DFT results

Formula	Symmetry	measured	Theory	Result
Rh$_5$SnGe (rhodium tin germanide)	P4/mmm, No. 123	-	DFT-r2SCAN	field gradient Vzz (Sn) -2.45 ×10²¹ V/m²; field gradient's asymmetry (Sn) 0.00; field gradient Vzz (Ge) 3.38 ×10²¹ V/m²; field gradient's asymmetry (Ge) 0.00; quadrupole coupling size (Ge) 16.0 MHz; highest NQR line (Ge) 2.67 MHz
Ag$_2$Si$_2$O$_5$	Pbcn, No. 60	-	DFT-HSE06	calculated least direct gap 3.18 eV; calculated band gap with spin-orbit coupling 2.83 eV
CoTeS	P3m1	-	r²SCAN+rVV10	electrons per atom (filled shells, Co 3d) 7.8; band centre from the Fermi level (filled shells, Co 3d) -1.92 eV; electrons per atom (filled shells, Te 5s) 1.9; band centre from the Fermi level (filled shells, Te 5s) -11.57 eV; electrons per atom (filled shells, Te 5p) 4.0; band centre from the Fermi level (filled shells, Te 5p) -3.48 eV
La$_3$Pd$_{20}$Ge$_6$ (lanthanum palladium germanide)	Fm$\bar{3}$m, No. 225	-	DFT-r2SCAN	wavelength (dip in reflectance) 500 nm; reflectance (dip in reflectance) 42 %
KLiWBr$_6$ (potassium lithium tungsten bromide)	P$\bar{3}$1c, No. 163	-	r²SCAN+U+rVV10	sizes of spin moments (with spin-orbit coupling, W) 1.36 μB; net spin moment (with spin-orbit coupling) 1.94 μB per formula unit
Ca3Pd4In4	Immm	-	DFT-r2SCAN	reflectance (450 nm) 44 %; reflectance (550 nm) 61 %; reflectance (633 nm) 66 %; reflectance (650 nm) 67 %
CsZnIn$_2$Br$_5$ (cesium zinc indium bromide)	I4/mcm, No. 140	-	r²SCAN+rVV10	energy above hull 3 meV/atom; cohesive energy 2.83 eV/atom; density 4.72 g/cm³
RbAgYBr5	C2/c	-	r²SCAN+rVV10	mean Bader basin volume (Rb) 29.6 Å³; mean Bader basin volume (Ag) 25.1 Å³; mean Bader basin volume (Y) 14.8 Å³; mean Bader basin volume (Br) 40.6 Å³
PaHoN$_2$Se	I4mm, No. 107	-	DFT-r2SCAN	hole mass (in the ab plane) 0.58 m_e; hole mass (along c) 1.1 m_e
V2Ir3Pt	Cmmm	-	DFT-r2SCAN	plasma frequency 4.51 eV; rms Fermi velocity 4.16 ×10⁵ m/s; resistivity times mean free path 11.2 ×10⁻¹⁶ Ω m²; lowest plasma frequency 4.10 eV; highest plasma frequency 5.00 eV; resistivity times mean free path along best axis 9.62 ×10⁻¹⁶ Ω m²
Cs4La3USe8	R-3m	-	r²SCAN+rVV10 shifted to the HSE06 gap	calculated onset above band gap 0.09 eV; onset of direct absorption at 10 per μm 3.77 eV; direct absorption at 589 nm 5.2 per μm; efficiency of an ideal solar cell 0.5 μm thick by direct absorption 29.2 %
ottemannite Sn2S3	Pnma	band gap = 1.1 eV	DFT-HSE06	calculated least direct gap 1.31 eV; calculated band gap with spin-orbit coupling 1.24 eV; calculated least direct gap with spin-orbit coupling 1.31 eV
PuIn	P4/mmm	-	DFT-r2SCAN	reflectance (450 nm) 56 %; reflectance (550 nm) 58 %; reflectance (633 nm) 58 %; reflectance (650 nm) 58 %
intermetallic CaAu$_3$Al$_2$	Pnma, No. 62	-	DFT-r2SCAN	states at the Fermi level 0.37 per eV per atom
Na$_2$CoSe$_2$O$_8$	P$\bar{1}$, No. 2	-	DFT-HSE06	calculated least direct gap 4.50 eV
Ti6VO12	P-1	-	r²SCAN+U	bulk over shear modulus 2.43; longitudinal sound speed 8.35 km/s; transverse sound speed 4.30 km/s; mean sound speed 4.82 km/s; Debye temperature 661 K; minimum lattice thermal conductivity 2.0 W/(m K)
LiSrTeI	R-3m	-	r²SCAN + SOC	valence spin splitting 0.00 meV; valence spin splitting coefficient α 0.00 eV Å; conduction spin splitting 0.00 meV; conduction spin splitting coefficient α 0.00 eV Å
Ca$_2$PdSb (calcium palladium antimonide)	P2$_1$/m, No. 11	-	r²SCAN+rVV10	field gradient Vzz (Pd) 11.8 ×10²¹ V/m²; field gradient's asymmetry (Pd) 0.92; quadrupole coupling size (Pd) 189 MHz; highest NQR line (Pd) 50.5 MHz; field gradient Vzz (Sb) -5.34 ×10²¹ V/m²; field gradient's asymmetry (Sb) 0.42
intermetallic MgZrIrGa	F$\bar{4}$3m, No. 216	-	DFT-r2SCAN	formation energy -0.62 eV/atom
Ba3CeU2O9	P3m1	-	DFT-HSE06	sizes of the largest moments within atomic spheres (U) 1.62 μB; sizes of the largest moments within atomic spheres (Ce) 0.92 μB
Ag4Zn5Sn	Immm	-	DFT-r2SCAN	formation energy 0.03 eV/atom
intermetallic Mg$_5$Au$_3$Sn	P6$_3$/mcm, No. 193	-	DFT-r2SCAN	colour CIELAB (L*) 92; colour CIELAB (a*) 0.00; colour CIELAB (b*) 3; colour CIELAB (C*) 3
Cs$_2$RbMnCl$_6$ (cesium rubidium manganese chloride)	I4/mmm, No. 139	-	r²SCAN+U+rVV10	electron effective mass 1.30 m_e
intermetallic NbW$_2$Ir$_3$	P4/mmm, No. 123	-	DFT-r2SCAN	states at the Fermi level per eV per atom of its element (Nb 4d) 0.67; states at the Fermi level per eV per atom of its element (W 5d) 0.58; states at the Fermi level per eV per atom of its element (Ir 5d) 0.32